{"compound": "CaLa4Y3Se8", "space_group": "R-3m", "method": "r2SCAN+rVV10", "ρλ along the worst axis [×10⁻¹⁶ Ω m²]": 17.2}
{"compound": "Sn8NiCa4", "space_group": "Pmm2, No. 25", "method": "r²SCAN", "ρλ along the worst axis [×10⁻¹⁶ Ω m²]": 38.9}
{"compound": "Ca4Pd3Bi8", "space_group": "P-4m2", "method": "r2SCAN+rVV10", "ρλ along the worst axis [×10⁻¹⁶ Ω m²]": 67.2}
{"compound": "Bi2CuPd8", "space_group": "C2/m, No. 12", "method": "r²SCAN", "ρλ along the worst axis [×10⁻¹⁶ Ω m²]": 16.1}
{"compound": "AuPtNbTa", "space_group": "P4mm, No. 99", "method": "r²SCAN", "ρλ along the worst axis [×10⁻¹⁶ Ω m²]": 24.2}
{"compound": "Pt3AuBe2", "space_group": "P4/mmm", "method": "r²SCAN", "ρλ along the worst axis [×10⁻¹⁶ Ω m²]": 14.6}
{"compound": "Ni4Th3Si4", "space_group": "Immm, No. 71", "method": "r²SCAN", "ρλ along the worst axis [×10⁻¹⁶ Ω m²]": 22.5}
{"compound": "InAu2LaGe", "space_group": "P4/nmm, No. 129", "method": "r²SCAN", "ρλ along the worst axis [×10⁻¹⁶ Ω m²]": 20.3}